First-principles data

| crystal | case | theory | remark | result |
|---|---|---|---|---|
| α-cristobalite SiO2(101) with 4.9 single silanols per nm² | O atom (in Cl2HMoOS; bonded to Mo) of the adsorbed product of the step O-MoOCl3* + H2S → O-MoOCl2(SH)* + HCl (earlier: MoOCl4 binds at O-H and loses Cl as HCl), coverage 0.61 per nm² | PBEsol ΔSCF on r²SCAN+rVV10 geometries | not checked against measurements; the product may have lower forms | core-level O 1s binding-energy shift (relative to O bonded to Mo in gaseous MoOCl4) -1.23 eV |
| MoCl5/SiCl4/H2 thermal ALD of Mo3Si (dosed in that order) on Si-terminated Mo3Si(110) | doses: 10 Pa for 2 s then 100 Pa for 10 s then 100 Pa for 10 s, with 5 s purges | a mean-field microkinetic model on RPBE//rev-vdW-DF2 (worse than guessing on published processes) | this model missed its lab check; no growth of Mo3Si; that may be false, as this functional puts deposition too far uphill | net Mo growth per cycle (100 °C) -0.054 atoms/nm²; net Si growth per cycle (100 °C) -0.019 atoms/nm² |
| isolated Ar⁰–Re⁰ atom pair | lowest state found, impact parameter b = 0, vs. Ecm | scalar-relativistic PBE0 | not checked against measurements; lacks spin-orbit coupling, which matters here | distance of closest approach (at 1 eV) 2.420 Å; distance of closest approach (at 3 eV) 2.025 Å; distance of closest approach (at 10 eV) 1.666 Å; distance of closest approach (at 30 eV) 1.376 Å; distance of closest approach (at 100 eV) 1.080 Å |
| an In dangling bond (backed by two P and one O) near the interface of Al2O3 on In-terminated InP(001) | 0.4 Å into the InP from interface 1, the upper cation-terminated (001) face of InP against Al2O3, Fermi level at the VBM of InP, against H2 molecules | DFT-HSE06 | one site in one model; includes a wider rearrangement of the stack; not checked against measurements | formation energy from the H-passivated site (charge +1) -0.82 eV |
| HfO2 in the monoclinic P21/c structure with 4.69% O-site vacancies, uncompensated | variable-cell relaxation to zero stress, Hf32O61 supercell | DFT-r2SCAN | not checked against measurements | shortest edge of the pseudocubic cell 5.107 Å; middle edge of the pseudocubic cell 5.180 Å; longest edge of the pseudocubic cell 5.272 Å |
| gaseous AsBr2 | name: arsenic dibromide | ωB97M-V without VV10//ωB97X-D3(BJ) | not checked against measurements | mean static electronic polarizability 11.4 Å³ |
| Rh(111) with 4.0 Cl/nm² on the terrace | etch step *RhCl + *Cl → RhCl2(g) (the Rh is an adatom, and takes Cl from the terrace), 0.99 nm^2 surface supercell | RPBE//r²SCAN+rVV10 | not checked against measurements; its electronic state is in doubt; r2SCAN+rVV10's magnetism here may be an artefact | reaction energy (to the adsorbed products, before desorption) -0.30 eV; reaction energy (to the adsorbed product in its lowest form found) -0.54 eV |
| isolated C⁰–Hg⁰ atom pair | lowest state found, impact parameter b = 0, vs. Ecm | scalar-relativistic Hartree-Fock | not checked against measurements | distance of closest approach (at 1000 eV) 0.4574 Å; distance of closest approach (at 3000 eV) 0.3031 Å |